[HSE06 hybrid DFT] Ca3Sc3Sn2TaO14 (space group #150), pressurized to 3 GPa: volume per atom = 13.7 Å³/atom
[LAK] BaPtGe (space group #198): electronic DOS in a window of about ±0.4 eV centered on the Fermi energy = 0.268 states/eV per atom